DFT results

We ran PBE on LuTaO4 (space group P2/c) (remark: doubtful) and found that its energy relative to the P-4m2 structure is -186.1 meV/atom. We ran r²SCAN on wolframite-type ScTaO$_4$ and found that its energy relative to the P-4m2 structure is -146.9 meV/atom. When M-YTaO$_4$ (space group C2/c) is calculated with PBE, the energy relative to the P-4m2 structure is -248.8 meV/atom. When ordered HgSe$_{0.5}$Te$_{0.5}$ (space group P3m1) is calculated with Stillinger-Weber (force field), the energy relative to the P-4m2 structure is 4.98 meV/atom.